DFT results

Q: What does r2SCAN+rVV10 give for the band of the O-H stretch of OH bonded to Y (one mode per cell) at the reacting site before the step Y-O-H* + HfCl4 → Y-O-HfCl3* + HCl (earlier: YCp3 binds at O-H and loses Cp as CpH, then H2O replaces the grafted group's Cp with OH, releasing CpH (twice)) on hydroxylated (101) face of α-cristobalite SiO<sub>2</sub> with 4.9 OH nm⁻² present as single silanols (1.6 nm² per periodic cell) (remark: one OH had gained or lost an atom beforehand, which the equation doesn't show)?
A: The average bond length for the stretching mode is 0.954 angstrom.

Q: What does rev-vdW-DF2 give for the band of the antisymmetric C-H stretch of CH2 bonded to C and Ir (one mode per cell) at the reacting site before the step Et* + H* → C2H6 (earlier: C2H6 dissociates at a bond to H) on bare Ir(111) (1.0 nm² cell)?
A: The average bond length for the stretching mode is 1.102 angstrom.

Q: What does r2SCAN+rVV10 give for the band of the symmetric Mo-O stretch of OH bonded to three Mo (one mode per cell) at the reacting site after the step H2O → OH* + H* (H2O dissociates at a bond to H) on Mo(110), with half a layer of O in threefold hollows (2×1) (1.1 nm² cell) (remark: the product may have lower forms)?
A: The average bond length for the stretching mode is 2.138 angstrom and the Cartesian spring constant between the bonded atoms along the internuclear axis is 8.4 eV/Å².

Task: estimate the r2SCAN+rVV10 result for the band of the symmetric Si-Cl stretch of Cl bonded to Si (mixed with the Si-Si stretch of Si bonded to three Cl and Si; the highest in wavenumber of 3 such; one mode per cell) at the reacting site before the step O-H* + O-Si(SiCl3)Cl2* → (O)2Si(SiCl3)Cl* + HCl (earlier: Si2Cl6 binds at O-H and loses Cl as HCl; SiCl3 = trichlorosilyl) on amorphous InGaZnO<sub>4</sub> with a surface OH density of 6.9 nm⁻² (1.2 nm² per periodic cell) (remark: one small patch, and a learned potential made the glass).
Answer: average bond length for the stretching mode 2.053 angstrom, Cartesian spring constant between the bonded atoms along the internuclear axis 14.1 eV/Å² and portion of the band attributable to the stated motion 46 %

Task: estimate the r2SCAN+rVV10 result for the band of the C-H stretch of CH3 bonded to Si (the lower in wavenumber of 2 such; one mode per cell) at the reacting site after the step SiMe3* → SiMe2* + Me* (earlier: SiMe3(NMe2) dissociates at its bond to NMe2) on bare Ru(0001) (1.0 nm² cell) (remark: the product may have lower forms).
Answer: average bond length for the stretching mode 1.116 angstrom and Cartesian spring constant between the bonded atoms along the internuclear axis 23.9 eV/Å²

Task: estimate the DFT-PBEsol result for the band of the O-H stretch of OH bonded to two Al (the higher in wavenumber of 2 such; 3 modes per cell) at the reacting site before the step Ru(dmbd)(CO)3 → Ru(dmbd)(CO)2* + CO (dmbd = 2,3-dimethylbutadiene) on hydroxylated α-Al2O3(0001), with 15.3 bridging OH per nm² (1.4 nm² cell).
Answer: average bond length for the stretching mode 0.968 angstrom

Task: estimate the rev-vdW-DF2 result for the band of the O-H stretch of hydrogen-bonded OH bonded to two Hf (the 2nd highest in wavenumber of 3 such; one mode per cell) at the reacting site after the step O-H* + TiCl4 → O-TiCl3* + HCl on hydroxylated m-HfO<sub>2</sub>(-111) surface (OH coverage: 2.3 nm⁻² terminal, 2.3 nm⁻² bridging) (1.3 nm² per periodic cell) (remark: the product may have lower forms).
Answer: average bond length for the stretching mode 1.005 angstrom

Task: estimate the DFT-PBEsol result for the band of the symmetric Ge-H stretch of GeH3 bonded to Ge (2 modes per cell) at the reacting site after the step Ge2H6(g) → GeH3* + GeH3* (at two bonded surface atoms (bare Ge and bare Ge)) on otherwise H-terminated Si(110) (1.3 nm² per periodic cell) (remark: the product may have lower forms).
Answer: average bond length for the stretching mode 1.539 angstrom

Task: estimate the r2SCAN+rVV10 result for the band of the C-H stretch of CH3 bonded to two Si (the 2nd highest in wavenumber of 3 such; one mode per cell) at the reacting site after the step SiMe3(NMe2) → SiMe3* + NMe2* on bare (0001) facet of β-phase Si<sub>3</sub>N<sub>4</sub> (1.5 nm² per periodic cell) (remark: the product may have lower forms).
Answer: average bond length for the stretching mode 1.102 angstrom and Cartesian spring constant between the bonded atoms along the internuclear axis 28.4 eV/Å²